Calculations on gaseous PdMe2⁻ (doublet, anion of: dimethylpalladium) with ωB97X-D3(BJ) yield a Hirshfeld charge on the Pd atom of 0.25 e, a Hirshfeld charge on each methyl ligand of -0.62 e, a Hirshfeld spin population on the Pd atom of 0.87 and a Hirshfeld spin population on each methyl ligand of 0.06.

With ωB97X-D3(BJ), we obtain for gaseous PdCp(NH2) (name: amido(cyclopentadienyl)palladium) a Hirshfeld charge on the Pd atom of 0.54 e, a Hirshfeld charge on the cyclopentadienyl ligand of -0.26 e and a Hirshfeld charge on the amido ligand of -0.28 e.

Calculations on gaseous PdF3⁺ (singlet, cation of: palladium trifluoride) with ωB97X-D3(BJ) (remark: a ground state's spin is unsure) yield a Hirshfeld charge on the Pd atom of 1.33 e and a Hirshfeld charge on each F atom of -0.11 e.

Calculations on gaseous Pd(O2CH)2 (name: bis(formato)palladium) with ωB97X-D3(BJ) yield a Hirshfeld charge on the Pd atom of 0.71 e and a Hirshfeld charge on each formato ligand of -0.35 e.

Calculations on gaseous PdCp(NH2)⁻ (doublet, rearranged, anion of: amido(cyclopentadienyl)palladium) with ωB97X-D3(BJ) yield a Hirshfeld charge on the Pd atom of 0.37 e and a Hirshfeld spin population on the Pd atom of 0.69.

Calculations on gaseous PdH2⁺ (doublet, rearranged, cation of: palladium dihydride) with ωB97X-D3(BJ) yield a Hirshfeld charge on the Pd atom of 0.86 e, a Hirshfeld charge on each H atom of 0.07 e, a Hirshfeld spin population on the Pd atom of 0.94 and a Hirshfeld spin population on each H atom of 0.03.

Calculations on gaseous Pd(allyl)2⁻ (doublet, anion of: bis(allyl)palladium) with ωB97X-D3(BJ) (remark: the ion is at best metastable) yield a Hirshfeld charge on the Pd atom of 0.44 e, a Hirshfeld charge on each allyl ligand of -0.72 e, a Hirshfeld spin population on the Pd atom of 0.35, a lowest Hirshfeld spin population on one allyl ligand of 0.25 and a highest Hirshfeld spin population on one allyl ligand of 0.4.

With ωB97X-D3(BJ), we obtain for gaseous Pd(PF3) (name: (trifluorophosphine)palladium) a Hirshfeld charge on the Pd atom of 0.17 e and a Hirshfeld charge on the trifluorophosphine ligand of -0.17 e.